Computed values

At the ωB97M-V//ωB97X-D3(BJ) level, gaseous AlCl(SMe)⁻ (anion of: chloro(methanethiolato)aluminium) shows a ground-state spin multiplicity of 1. At the PBE0-D3(BJ)//ωB97X-D3(BJ) level, the gas-phase dissociative electron attachment e⁻ + AlH(OSiMe3) → AlH + OSiMe3⁻ (remark: not checked against measurements) shows a thermochemical threshold energy at 0 K of 1.52 eV. According to PBEsol ΔSCF on r2SCAN geometries, P$_\text{Si}$ in hafnon (hafnium silicate) (charge +1, atom: O with 1 P at 1.54 Å and 2 Hf at 2.21 to 2.35 Å, 1.5 Å from the defect) (remark: such values missed their lab check) has a core-level O 1s binding-energy shift (relative to the perfect crystal) of 1.32 eV. At the a collision-limit estimate on PBE0-D3(BJ) with Lindemann falloff level, the gas-phase reaction TiBr3 → TiBr2 + Br (remark: not checked against measurements) shows a log10 of an upper bound on the rate constant in s⁻¹ (300 °C, in 100 Pa of N2) of -19.2. At the ωB97M-V//r2SCAN+rVV10 level, the reaction O-H* + MoCp2H2 → O-MoH(C5H5)2* + H2 (MoCp2H2 = bis(cyclopentadienyl)dihydridomolybdenum) at a full inhibitor layer of bis(dimethylamino)dimethylsilane (bound by SiMe2(NMe2)2 + H* → SiC4H12N* + C2H7N; 2.1 per nm²), less one molecule per cell, on a-SiO$_2$ (4.1 OH/nm²) (simulation cell cross-section 1.45 nm²) (remark: not checked against measurements; one patch of a glass that a learned potential made; the reference layer relaxed to a lower form; the slab has a lower form) shows a reaction energy (from the separated reactants to the adsorbed products) of -0.36 eV and a reaction energy (from the separated reactants to the separated products) of -0.27 eV. At the r2SCAN-D4//ωB97X-D3(BJ) level, the electron-impact fragmentation of W(CO)$_3$(NH$_3$) gas into the anion W(CO)$_3$⁻ and the cation NH$_3$⁺ (remark: not checked against measurements) shows a thermochemical threshold energy at 0 K of 9.65 eV. At the r2SCAN+rVV10 level, H2S adsorbed on diamond(111), with one H on each top C atom (coverage 1.14 per nm², intact) shows a deformation energy of the surface of 0.00 eV, a deformation energy of the adsorbate of 0.00 eV, an interaction energy of the deformed adsorbate and surface of -0.15 eV, a nonlocal dispersion term of the adsorption energy of -0.11 eV, a zero-point energy change on adsorption of 0.02 eV and a highest harmonic wavenumber of the adsorbate of 2698 cm-1. At the B2GP-PLYP-D3(BJ)//ωB97X-D3(BJ) level, the gas-phase dissociative electron attachment e⁻ + MgCp(SH) → MgCp + SH⁻ (remark: not checked against measurements) shows a thermochemical threshold energy at 0 K of 1.42 eV. At the r2SCAN+rVV10 level, a polar o-phase (Pca21) Hf$_{0.5}$Zr$_{0.5}$O$_2$ (011) film with 8 layers of metal ions and vacuum on both sides (polar axis c, Hf and Zr in alternate planes, at +3% biaxial strain, with 1 × (OH⁻ added on the positive face and H⁺ added on the negative face) per 40 Å² cell) (remark: not checked against measurements) shows an in-plane stress along the cell's 5.41 Å edge (of the equally strained bulk crystal, positive if tensile) of 10.19 GPa, an in-plane stress perpendicular to the cell's 5.41 Å edge (of the equally strained bulk crystal, positive if tensile) of 9.14 GPa, an in-plane shear stress magnitude along the cell's 5.41 Å edge (of the equally strained bulk crystal) of 0.06 GPa, a surface stress along the cell's 5.41 Å edge (positive if tensile) of -0.11 N/m, a surface stress perpendicular to the cell's 5.41 Å edge (positive if tensile) of 3.20 N/m and a magnitude of the shear surface stress along the cell's 5.41 Å edge of 0.16 N/m. At the DD-r2SCAN level, Vac$_\text{O}$-H$_\text{i}$ in β-gallium oxide (C2/m) (O site in a shell of 3 Ga, mean radius 1.91 Å, charge states +3 and +2 with net moments of 0 μB and 1 μB respectively, the +3 state being metastable) (remark: it has rearranged away from the named sites; one charge is never the lowest (negative U); the pair isn't bound at some charges; one vibration describes it poorly; the host also self-traps holes; from an extrapolated curve; such barriers missed their lab check, and real ones can be far lower) shows a Marcus capture barrier (hole capture at charge +2) of 0.13 eV. According to r²SCAN, a Ga atom (bonded to 4 O; 2.76 Å from the defect) at interstitial H (charge -1; as H on metal; nearest metals Zn at 1.6 Å, Zn at 2.0 Å, In at 2.7 Å, Ga at 2.8 Å and Zn at 3.1 Å) in amorphous InGaZnO$_4$ generated with a cooling rate of 270 K/ps (remark: not checked against measurements; a learned potential made the glass; usually not the lowest form at this charge; includes a lasting rearrangement of the glass; without the cell's charged background, about 0.2 eV higher per unit of positive charge; with the core hole its sign may differ) has an initial-state Ga 1s binding-energy shift (relative to its element's mean in the defect-free film) of -0.54 eV and an initial-state Ga 1s binding-energy shift (relative to the same atom without the defect) of -0.06 eV. At the RPBE + dilute-defect thermodynamics level, niobium trialuminide (I4/mmm) (tetragonal D0_22, Nb excess of 0.2 at.%) (remark: the same calculation in r2SCAN missed its lab check on diffusion in compounds; a lower path may exist) shows an effective activation energy at 300 °C of diffusion by the divacancy, formation plus migration (along c) of 7.27 eV.